Simulation summary

At the DFT-r2SCAN level, Sc11Pd4Ga9 in Cmmm shows a N(EF) of 0.48 per eV per atom.

At the DFT-r2SCAN level, Fe2RhPt2 in C2/m shows a N(EF) of 0.58 per eV per atom.

At the DFT-r2SCAN level, Y2Pd3 in Immm shows a N(EF) of 0.53 per eV per atom.

According to DFT-r2SCAN, Ag3MnCr2Se6 in C2/m has a N(EF) of 0.26 per eV per atom.

At the DFT-r2SCAN level, Sr3Ir4Sn4 in I-43m shows a N(EF) of 0.69 per eV per atom.

At the DFT-r2SCAN level, La2MgAg4Sn3 in P-4m2 shows a N(EF) of 0.37 per eV per atom.

At the DFT-r2SCAN level, SrAuIn4 in Cmcm shows a N(EF) of 0.27 per eV per atom.

According to DFT-r2SCAN, YHfGe in I4/mmm has a N(EF) of 0.66 per eV per atom.

At the DFT-r2SCAN level, Zr6AuAl in P4/mmm shows a N(EF) of 0.81 per eV per atom.

According to DFT-r2SCAN, SrPdSn2 in R-3m has a N(EF) of 0.30 per eV per atom.

According to DFT-r2SCAN, HfZrCS in P6_3mc has a N(EF) of 0.16 per eV per atom.

At the r²SCAN+rVV10 level, AlCr2Te4 in Fd-3m shows a N(EF) of 0.34 per eV per atom.

At the DFT-r2SCAN level, BiGaSbO6 in P-31c shows a N(EF) of 0.23 per eV per atom.

At the DFT-r2SCAN level, FeSi3 in P2_1/m shows a N(EF) of 0.13 per eV per atom.

At the r²SCAN+rVV10 level, AgTe2 in Pnnm shows a N(EF) of 0.47 per eV per atom.

According to DFT-r2SCAN, YCoAl4 in Cmcm has a N(EF) of 0.33 per eV per atom.

At the DFT-r2SCAN level, ErCuSn in P6_3/mmc shows a N(EF) of 0.28 per eV per atom.

According to DFT-r2SCAN, Sc4MnGe8 in Pmm2 has a N(EF) of 0.41 per eV per atom.

At the DFT-r2SCAN level, Mg2CrRh3 in Cmmm shows a N(EF) of 0.36 per eV per atom.

According to DFT-r2SCAN, Sr2MgPd3Al4 in P-4m2 has a N(EF) of 0.62 per eV per atom.

At the DFT-r2SCAN level, V4WAl in Cmmm shows a N(EF) of 0.90 per eV per atom.

At the DFT-r2SCAN level, UPTe in I4/mmm shows a N(EF) of 0.29 per eV per atom.

At the DFT-r2SCAN level, Sr2ZnScO5 in Cmc2_1 shows a N(EF) of 0.51 per eV per atom.

According to DFT-r2SCAN, IrTeSe2 in P1 has a N(EF) of 0.030 per eV per atom.

At the DFT-r2SCAN level, Y2CoNiZn in Imm2 shows a N(EF) of 0.55 per eV per atom.

At the DFT-r2SCAN level, Ba2ThIrO6 in Fm-3m shows a N(EF) of 0.41 per eV per atom.

According to DFT-r2SCAN, Lu3GaSe2 in Immm has a N(EF) of 0.18 per eV per atom.

According to DFT-r2SCAN, LaFeC in C2/m has a N(EF) of 0.57 per eV per atom.

At the DFT-r2SCAN level, Hf3ZnC2 in P63/mmc shows a N(EF) of 0.27 per eV per atom.

At the DFT-r2SCAN level, EuNi2Si2N in I4/mmm shows a N(EF) of 0.36 per eV per atom.

According to DFT-r2SCAN, Y2CuGe3 in Pmm2 has a N(EF) of 0.38 per eV per atom.

At the DFT-r2SCAN level, La2Ir4GaSn3 in P-4m2 shows a N(EF) of 0.64 per eV per atom.